Calculated properties

formula	symmetry	case	method	remark	²⁹Si Fermi contact term [MHz]	²⁹Si anisotropic hyperfine parameter b (with A∥ = a + 2b) [MHz]
Si	-	complex of bismuth on a lattice site and zinc on a lattice site, charge 0, spin 1/2, about Cs symmetry, nucleus: Si with 4 Si at 2.36 Å, 3.75 Å from the atom with the most spin, mean of 2 alike	PBEsol on HSE06 geometries	probably depends on the cell's size; the isotropic part lacks core polarization	-7.12	-3.28
4H-SiC	-	complex of a chlorine-for-carbon substitution and a titanium-for-silicon substitution, 4H polytype, charge -1, spin 1, on the quasi-cubic site of C and the quasi-cubic site of Si, about Cs symmetry, nucleus: Si with 4 C at 1.81 to 1.91 Å, 3.17 Å from the atom with the most spin, mean of 2 alike	HSE06	the isotropic part lacks core polarization	-7.62	-0.55
α-quartz SiO2	-	cadmium-for-silicon substitution, charge +1, spin 3/2, about C1 symmetry, nucleus: Si with 4 O at 1.59 to 1.66 Å, 3.78 Å from the atom with the most spin	r²SCAN on HSE06 geometries	a lower, rearranged state exists; the isotropic part lacks core polarization	11.4	-0.39
Si2N2O	Cmc21	N on O's site next to N on O's site, charge -1, spin 1/2, about Cs symmetry, nucleus: Si with 1 O at 1.62 Å and 3 N at 1.72 to 1.73 Å, 3.14 Å from the atom with the most spin, mean of 2 alike	HSE06	this charge is never the stable one; the isotropic part lacks core polarization	1.01	-0.42
beta-Si3N4	-	complex of a magnesium-for-silicon substitution and a titanium-for-silicon substitution, charge -1, spin 1/2, about C1 symmetry, nucleus: Si with 4 N at 1.72 to 1.74 Å, 1.74 Å from the atom with the most spin, the higher in isotropic coupling's size of 2 such	HSE06	the isotropic part lacks core polarization	28.9	0.25
hafnon (HfSiO4)	-	scandium-for-hafnium substitution, charge 0, spin 1/2, about C1 symmetry, nucleus: Si with 4 O at 1.59 to 1.67 Å, 1.67 Å from the atom with the most spin	HSE06	a lower, rearranged state exists; the isotropic part lacks core polarization	24.6	-0.74
hexagonal GeO2	-	complex of a hafnium-for-germanium substitution and a silicon-for-germanium substitution, charge +1, spin 1/2, about C1 symmetry, nucleus: Si with 4 O at 1.59 to 1.69 Å, part of the defect, 1.69 Å from the atom with the most spin	r²SCAN on HSE06 geometries	HSE06, which gave the structure, may spread the hole too far; the isotropic part lacks core polarization	26.0	0.46
BN	F-43m	Si on B's site next to interstitial H, charge +1, spin 1/2, about C3v symmetry, nucleus: Si with 1 H at 1.63 Å and 4 N at 1.70 Å, part of the defect, 1.63 Å from the atom with the most spin	PBEsol on HSE06 geometries	this charge is never the stable one; the isotropic part lacks core polarization	4.42	-8.35
zinc-blende SiGe	F-43m	Sn on Ge's site next to interstitial H, an ordered alloy, charge 0, spin 1/2, about C3v symmetry, nucleus: Si with 4 Ge at 2.40 Å, 6.14 Å from the atom with the most spin, mean of 3 alike	r²SCAN on HSE06 geometries	this charge is never the stable one; sensitive to the k-mesh; rough, as it's sensitive to the k-mesh; the isotropic part lacks core polarization	-6.24	-1.59
monoclinic HfO2	P21/c	complex of a silicon-for-hafnium substitution and a titanium-for-hafnium substitution, charge -1, spin 1/2, about C1 symmetry, nucleus: Si with 4 O at 1.65 to 1.73 Å and 1 Ti at 2.83 Å, part of the defect, 2.83 Å from the atom with the most spin	r²SCAN on HSE06 geometries	the isotropic part lacks core polarization	-9.82	-0.57
GaP	-	complex of an oxygen-for-phosphorus substitution and a silicon-for-gallium substitution, charge +1, spin 1/2, about Cs symmetry, nucleus: Si with 1 O at 1.64 Å and 3 P at 2.27 to 2.34 Å, part of the defect, 3.9 Å from the atom with the most spin	DD-PBE0 on HSE06 geometries	this charge is never the stable one; the isotropic part lacks core polarization	-13.5	-2.48
monoclinic ZrO2	P21/c	Ca on Zr's site next to Si on Zr's site, charge -1, spin 1/2, about C1 symmetry, nucleus: Si with 4 O at 1.62 to 1.69 Å, part of the defect, 3.0 Å from the atom with the most spin	PBEsol on HSE06 geometries	this charge is never the stable one; the isotropic part lacks core polarization	11.5	-0.41